With r2SCAN+rVV10, we obtain for a (100) slab of ordered SiSe1.5S0.5 (space group P2_1, No. 4) an EA (semi-local DFT) of 3.43 eV and an E_vac − E_VBM (semilocal DFT) of 6.23 eV. With r2SCAN+rVV10, we obtain for a (001) slab of ErMoO4Cl (space group C2/m, No. 12) (remark: 4f levels left out) an EA (semi-local DFT) of 5.33 eV and an E_vac − E_VBM (semilocal DFT) of 8.22 eV. With r2SCAN+rVV10, we obtain for the (01-2) surface of CrV5F24 (space group P-1) an EA (semi-local DFT) of 8.03 eV and an E_vac − E_VBM (semilocal DFT) of 8.51 eV. Calculations on a (11-20) slab of La3MgAlS7 (space group P6_3, No. 173) with r2SCAN+rVV10 (remark: about 1.6 eV more on a face of like energy) yield an EA (semi-local DFT) of 1.85 eV and an E_vac − E_VBM (semilocal DFT) of 4.56 eV. With DFT (r2SCAN), we obtain for a (001) slab of SrO2 (strontium dioxide) (space group I4/mmm, No. 139) an EA (semi-local DFT) of 1.56 eV and an E_vac − E_VBM (semilocal DFT) of 5.04 eV. Calculations on a (10-2) slab of Bi2Cr5O18 (space group P1, No. 1) with r2SCAN+rVV10 (remark: from the mean of two faces 0.3 eV apart) yield an EA (semi-local DFT) of 5.68 eV and an E_vac − E_VBM (semilocal DFT) of 7.84 eV. Calculations on the (100) surface of Rb2MgO2 (space group I-42d) with DFT (r2SCAN) (remark: from the mean of two faces 1.9 eV apart; a learned potential puts a cut that couldn't be used 0.20 J/m² lower; the crystal distorts in a learned potential) yield an EA (semi-local DFT) of -0.02 eV and an E_vac − E_VBM (semilocal DFT) of 2.39 eV. Calculations on a (110) slab of MnO(SeO4) (space group C2/c, No. 15) with r2SCAN+U+rVV10 yield an EA (semi-local DFT) of 7.61 eV and an E_vac − E_VBM (semilocal DFT) of 8.53 eV.